Simulation summary

When the Al-terminated NiAl(100) surface with one Al atom at 2.9 Å depth replaced by Ti is calculated with r2SCAN+rVV10 on rescaled rev-vdW-DF2 geometries (remark: the same calculation in rev-vdW-DF2 missed its lab check on pure metals), the segregation energy E<sub>seg</sub> with respect to the same type of site at a depth of 5.7 Å (negative if this site is favoured) is -0.17 eV.